Calculated properties

At the PET-OMat-S (machine-learned potential) level, Sc4LiAg3Se8 (space group I-4) shows a Hill shear modulus of 27.79 GPa, an aggregate Young's modulus Y (VRH) of 71.54 GPa, a highest Gamma-point phonon wavenumber of the calculated cell of 349.7 1/cm, an excess enthalpy over a mechanical mixture of P-421m ScAgSe2 and P-421m ScLiSe2 of -0.372 meV per atom, a Poisson's ratio (Voigt–Reuss–Hill average) of 0.287 and an aggregate compressional wave velocity V_P of 4.144 km s⁻¹.
At the PET-OMat-S (machine-learned potential) level, Co4CuNi3P4 (space group I-42m) shows a Hill shear modulus of 61.87 GPa, an aggregate Young's modulus Y (VRH) of 167.9 GPa, a highest Gamma-point phonon wavenumber of the calculated cell of 473.4 1/cm, an excess enthalpy over a mechanical mixture of P4/nmm CoNiP and P4/nmm CoCuP of -1.396 meV per atom, a Poisson's ratio (Voigt–Reuss–Hill average) of 0.357 and an aggregate compressional wave velocity V_P of 6.090 km s⁻¹.
At the PBEsol level, La2PtN2 (space group I4/mmm) shows a Hill shear modulus of 57.91 GPa, an aggregate Young's modulus Y (VRH) of 151.3 GPa, a C11 of 202.0 GPa, a C12 of 86.39 GPa, a C13 of 75.82 GPa and a C33 of 305.6 GPa.
According to PET-OMat-S (machine-learned potential), HfTaMnAu9 (space group I4/mmm) has a Hill shear modulus of 12.20 GPa, an aggregate Young's modulus Y (VRH) of 35.51 GPa, a highest Gamma-point phonon wavenumber of the calculated cell of 136.4 1/cm, an excess enthalpy over a mechanical mixture of P4/mmm Hf2MnAu9 and P4/mmm Ta2MnAu9 of -1.556 meV per atom, a Poisson's ratio (Voigt–Reuss–Hill average) of 0.456 and an aggregate compressional wave velocity V_P of 3.000 km s⁻¹.